First-principles data

At the DFT (LDA) level, ZrNiSi (space group P63mc) shows a density of states within about 0.2 eV of the Fermi energy of 0.263 states/eV per atom.

According to DFT (r2SCAN), Y4Au4Si3Ge (space group Cm) has an incompressibility of 100 GPa.

At the r²SCAN-L level, a neutral Mg vacancy in MgZr3 (space group Pmmn) (32-atom cell, Mg-rich) (remark: doubtful: it includes the strain energy of another functional's geometry) shows a defect formation energy of 2.53 eV.

At the DFT-PBEsol level, the (101) surface of SrY4In5 (space group P4/mmm) (slab thickness = 11.1 Å) shows a work function φ of 3.38 eV.

According to hybrid DFT (HSE06), a neutral Si monovacancy (5-fold site) in Ca2Pt7GaSi3 (space group I-4m2) (26 atoms per supercell) has a density of states within about 0.4 eV of the Fermi energy of 0.304 states/eV per atom.

According to r²SCAN+SOC, the (0001) surface of PtPd3Bi8 (space group R-3) (slab thickness = 11.7 Å) (remark: doubtful: it includes the strain energy of another functional's geometry) has a specific surface energy of 0.74 J/m².

According to PET-MAD-S 1.6 (machine-learned potential), a neutral Ti antisite on the Ru site in TiRuRhZn (space group P4mm) (pure-element reservoirs, 32-atom supercell) has a defect formation energy of 0.69 eV.

At the DFT (LDA) level, Sn incorporated on the Bi sublattice in Ba2SrNBi (space group P2/m) (sublattice concentration 1/6) (remark: doubtful) shows a net spin magnetisation per cell of 0.004 μ_B and a maximum atom-resolved spin moment of 0.001 μ_B.

According to DFT-PBEsol, a neutral Ge monovacancy (4-fold site) in La2TiIr4Ge3 (space group P-4m2) (30 atoms per supercell) (remark: doubtful: the average over energy may be far from the value at the Fermi level itself, and can even change the other way) has a density of states within about 0.4 eV of the Fermi energy of 0.613 states/eV per atom.

At the PBEsol+SOC level, SmCo2Si2 (space group I4/mmm) shows a magnetic moment per atom of 1.12 μB per atom.

According to DFT (r2SCAN), Be incorporated on the Cu sublattice in L10 AuCu (space group P4/mmm) (sublattice concentration 1/16) has a unit cell dimension a of 2.919 Å, a unit cell dimension c of 3.385 Å, an average bond length at the dopant site (12 nearest neighbors) of 2.725 Å and a volumetric strain based on volume per atom of -0.676 %.

According to PBEsol+DMFT, Cu substituting for Si in C40 CrSi2 (space group P6222) (1 in 18) has a largest long-lived d-shell local moment in the paramagnetic state of 0.277 μ_B and a maximum short-time (τ = 0) d-shell moment of 1.873 μ_B.

According to hybrid DFT (HSE06), α-Sr2CrO4 (space group I4/mmm) has a magnetic moment per atom of 0.29 μB per atom.

According to HSEsol, N incorporated on the Se sublattice (next to 1 Ta and 2 W) in Ta2NbWSe8 (space group Pmm2) (sublattice concentration 1/16) has a density of states within about 0.4 eV of the Fermi energy of 0.380 states/eV per atom.

According to rVV10, the (11-20) surface of YGaN2 (space group P3m1) (slab thickness = 7.0 Å) has a calculated band gap of 1.29 eV.

According to hybrid DFT (HSE06), the (010) surface of PdTeSe (space group P21/m) (slab thickness = 5.9 Å) has a work function φ of 5.27 eV.

According to DFT-PBEsol, a neutral Cd antisite on the K site (8-fold site) in K4CdCl6 (space group R-3c) (pure-element reservoirs, 44-atom supercell) has a defect formation energy of 3.74 eV.

According to DFT (LDA), Ni substituting for Au in V4AuC3 (space group P63/mmc) (12.5% Ni) has a density of states within about 0.4 eV of the Fermi energy of 0.600 states/eV per atom.

According to N12, YAlGeO5 (space group Pbam) (remark: doubtful: it includes the strain energy of another functional's geometry) has a formation energy per atom of -2.79 eV atom⁻¹.

According to revTPSS, LaPdRh3Hg (space group R3m) has a formation energy per atom of -0.32 eV atom⁻¹.

At the DFT-PBEsol level, Cu incorporated on the Fe sublattice in FeRhNi2 (space group P4/mmm) (12.5% Cu substitution) shows a unit cell dimension a of 3.565 Å, a unit cell dimension c of 3.628 Å, an average bond length at the dopant site (12 nearest neighbors) of 2.550 Å and a volumetric strain based on volume per atom of -0.225 %.

According to r²SCAN+SOC, Sr incorporated on the Ca sublattice in Ca2Pd3Zn (space group R-3m) (sublattice concentration 1/8) has a density of states within about 0.4 eV of the Fermi energy of 0.327 states/eV per atom.

At the DFT (r2SCAN) level, Sn incorporated on the Zr sublattice (site 1 of 2) in Zr2NbMo3N6 (space group P312) (sublattice concentration 1/6) shows a substitution energy E_sub of 5.71 eV.

According to r²SCAN+rVV10, Cu incorporated on the Co sublattice in Co3NiAs3S5 (space group R3) (sublattice concentration 1/6) has a substitution energy E_sub of 0.84 eV.

According to PET-OMat-S (machine-learned potential), Au incorporated on the Pd sublattice (next to 2 Mn, 2 Ni and 8 Pd) in MnPd6Ni (space group P4/mmm) (sublattice concentration 1/24) has a substitution energy E_sub of -0.06 eV.

At the PET-OMat-S (machine-learned potential) level, ZnAl3 (space group C2/m) shows a formation energy per atom of 0.01 eV atom⁻¹.

At the DFT (r2SCAN) level, Ge substituting for Sb in In2AlP2Sb (space group Cm) (1 in 5) shows a calculated max. energy gap near E_F of 0.974 eV and a calculated energy of the lowest unoccupied state relative to the highest occupied state of 0.000 eV.

According to DD-RSH-CAM, Zr incorporated on the Ti sublattice in PbTi2SnO6 (space group Amm2) (sublattice concentration 1/8) has a calculated max. energy gap near E_F of 3.502 eV and a calculated energy of the lowest unoccupied state relative to the highest occupied state of 3.502 eV.

According to hybrid DFT (HSE06), Ni substituting for Pd in BaCa3Pd (space group I4mm) (1 in 5) (remark: doubtful: it includes the strain energy of another functional's geometry) has a substitution energy E_sub of 1.57 eV.

At the hybrid DFT (HSE06) level, Nb5Mo4Al (space group P4/mmm) (remark: doubtful: it includes the strain energy of another functional's geometry) shows a formation energy per atom of -0.18 eV atom⁻¹.

At the DFT (r2SCAN) level, Ga incorporated on the Al sublattice (next to 6 Al, 2 Cu and 6 Ni) in CoNi3Cu2Al6 (space group Amm2) (sublattice concentration 1/12) shows a density of states within about 0.4 eV of the Fermi energy of 0.375 states/eV per atom.

According to SevenNet-0 (machine-learned potential), Ti2Ag3 (space group P4/nmm) has a formation energy per atom of 0.01 eV atom⁻¹.